Computed values

PBE gives a neutral lanthanum antisite on the nickel site in ZnNiLa$_{2}$O$_{6}$ (R$\bar{3}$, #148) (pure-element reservoirs, 40-atom supercell) (remark: doubtful: it includes the strain energy of another functional's geometry) an E$_{f}$ of 0.81 eV. r²SCAN+SOC gives a neutral tungsten antisite on the tantalum site (site 2 of 2) in WTa$_{2}$C$_{3}$ (P2$_{1}$/m, #11) (pure-element reservoirs, 24-atom supercell) (remark: doubtful: it includes the strain energy of another functional's geometry) an E$_{f}$ of 1.96 eV. PET-OMat-S (machine-learned potential) gives the neutral In self-interstitial (In_i) in In2EuAs2 (P63/mmc, hexagonal) (30-atom supercell, referenced to the pure elements) an E$_{f}$ of 1.63 eV. PBE gives a neutral W vacancy (site 3 of 6) in W6MoN7 (Cm) (42-atom cell, from the pure elements) an E$_{f}$ of -3.02 eV. r²SCAN predicts that a neutral germanium-site vacancy in NbTiSiGe (Cm, #8) (pure-element reservoirs, 32-atom supercell) has an E$_{f}$ of 2.06 eV. MACE-MPA-0 (machine-learned potential) predicts that a neutral Ti vacancy in Hf2ZrTiO8 (I-4) (48-atom cell, from the pure elements) has an E$_{f}$ of 14.34 eV. PBE gives a neutral tellurium-site vacancy in Ga$_{2}$S$_{2}$Te (I4$_{1}$md, #109) (pure-element reservoirs, 30-atom supercell) (remark: doubtful: it includes the strain energy of another functional's geometry) an E$_{f}$ of 1.80 eV. PBE predicts that a neutral phosphorus-site vacancy (site 1 of 3) in Ga$_{2}$PAs (C2, #5) (pure-element reservoirs, 36-atom supercell) has an E$_{f}$ of 3.23 eV. PET-OMat-S+D3(BJ) (machine-learned potential) gives a neutral germanium-site vacancy in Ge$_{2}$SiN$_{4}$ (I$\bar{4}$2d, #122) (pure-element reservoirs, 28-atom supercell) an E$_{f}$ of 8.22 eV. r²SCAN gives a neutral tantalum-site vacancy (site 1 of 2) in MoWTa$_{2}$P$_{4}$ (Amm2, #38) (pure-element reservoirs, 24-atom supercell) an E$_{f}$ of 3.49 eV. PBE predicts that a neutral silver-site vacancy (site 1 of 2) in Zn$_{3}$Ag$_{3}$Ge$_{2}$ (Pmm2, #25) (pure-element reservoirs, 32-atom supercell) has an E$_{f}$ of 0.28 eV. PET-OMat-S (machine-learned potential) predicts that a neutral silicon-site vacancy (6-fold site) in GeSi$_{2}$N$_{4}$ (Imma, #74) (pure-element reservoirs, 28-atom supercell) has an E$_{f}$ of 8.46 eV. PBEsol gives a neutral K vacancy in K2SbNbO6 (Pmm2) (40-atom cell, from the pure elements) an E$_{f}$ of 4.53 eV. r²SCAN gives a neutral As-on-Al antisite (next to 4 As) in Al4PAs3 (Pmm2) (32-atom cell, from the pure elements) (remark: doubtful: it includes the strain energy of another functional's geometry) an E$_{f}$ of 2.65 eV. r²SCAN gives a neutral monovacancy in fcc palladium (pure-element reservoirs, 27-atom supercell) (remark: doubtful: it includes the strain energy of another functional's geometry) an E$_{f}$ of 1.11 eV. When Pd (fcc, Fm-3m) is measured, the vacancy formation energy is 1.85 eV. LDA predicts that a neutral nitrogen-site vacancy (next to 1 B) in AlB$_{2}$N$_{3}$ (Cm, #8) (pure-element reservoirs, 30-atom supercell) (remark: doubtful: it includes the strain energy of another functional's geometry) has an E$_{f}$ of 5.16 eV.